{"formula": "CsBiSe2", "sg": "R-3m", "case": "Sn substituting for Bi, 1 in 7", "xc": "DD-RSH-CAM", "calculated widest gap near the Fermi level [eV]": 0.820, "calculated gap between filled and empty levels [eV]": 0.767, "net spin moment of the cell [μB]": 1, "largest spin moment on one atom [μB]": 0.219}
{"formula": "RuSr2NaO6", "sg": "P21/c, #14", "case": "neutral antisite Na on the Ru sublattice, simulation box of 40 atoms", "xc": "HSE06", "calculated widest gap near the Fermi level [eV]": 0.514, "calculated gap between filled and empty levels [eV]": 0.514, "net spin moment of the cell [μB]": 3, "largest spin moment on one atom [μB]": 0.777}
{"formula": "ilmenite lithium niobate", "case": "substitutional Ni impurity at the Li site, 1 out of 8", "expt.": "undoped LiNbO3 (R3c): optical gap 3.7 eV (single crystal)", "xc": "r2SCAN+rVV10", "calculated widest gap near the Fermi level [eV]": 2.035, "calculated gap between filled and empty levels [eV]": 0.000}
{"formula": "SnPb2Se2Te", "sg": "P3m1, #156", "case": "substitutional Sb impurity at the Sn site, 1 out of 4", "xc": "HSE06", "calculated widest gap near the Fermi level [eV]": 0.443, "calculated gap between filled and empty levels [eV]": 0.000}
{"formula": "Mg3GeSi4N8", "sg": "C2, #5", "xc": "r2SCAN+D3(BJ)", "calculated widest gap near the Fermi level [eV]": 1.294, "calculated gap between filled and empty levels [eV]": 0.237}
{"formula": "Ga4Ba2PSe7", "sg": "P2, #3", "case": "large pair separation", "xc": "HSE06", "calculated widest gap near the Fermi level [eV]": 1.018, "calculated gap between filled and empty levels [eV]": 0.783, "net spin moment of the cell [μB]": 2, "largest spin moment on one atom [μB]": 0.457, "interaction energy of the pair (negative for attraction) [eV]": -0.002}
{"formula": "Al4CaSrO8", "sg": "Imm2, #44", "xc": "DD-r2SCANH", "calculated widest gap near the Fermi level [eV]": 8.071, "calculated gap between filled and empty levels [eV]": 8.071}
{"formula": "PtN2O2", "sg": "R-3m, #166", "case": "substitutional Ni impurity at the Pt site, 1 out of 7", "xc": "DD-RSH-CAM", "remark": "doubtful", "calculated widest gap near the Fermi level [eV]": 3.390}